DFT results

CdTe:Sb (F-43m, N_Sb = 4.5×10²⁰ cm⁻³, 3.12% of Te sites), neutral dopants in a periodic supercell, lattice constants fixed at the undoped r2SCAN+rVV10 values, without SOC
functional: HSE06 on r2SCAN geometries
remark: this method missed its lab check; the mass is rough, as the band is strongly mixed
optical effective mass of the holes: 0.596 m_e
unscreened plasma energy: 1.02 eV

Si3Ge (P-4m2) with Tl on 3.12% of the Ge sites (3.8×10²⁰ cm⁻³), ordered alloy, periodic array of neutral dopants, at the undoped r2SCAN lattice, no spin-orbit coupling
functional: HSE06 on r2SCAN geometries
remark: this method missed its lab check; the mass is rough, as the band is strongly mixed
optical effective mass of the holes: 0.360 m_e
unscreened plasma energy: 1.20 eV

Ge (Fd-3m) doped with 1.56 at.% substitutional Zn (6.8×10²⁰ cm⁻³), periodic charge-neutral doping, pristine r2SCAN lattice constants, SOC not included, using the L-valley conduction band edge
functional: r2SCAN meta-GGA
remark: the same calculation in HSE06 missed its lab check
optical effective mass of the holes: 0.319 m_e
unscreened plasma energy: 2.43 eV

2H-MoS2 (P63/mmc) with Nb on 3.12% of the Mo sites (5.8×10²⁰ cm⁻³), bulk layered crystal, periodic array of neutral dopants, at the undoped r2SCAN+rVV10 lattice, no spin-orbit coupling
functional: r2SCAN on r2SCAN+rVV10 geometries
remark: the same calculation in HSE06 missed its lab check
optical effective mass of the holes: 0.863 m_e
unscreened plasma energy: 0.960 eV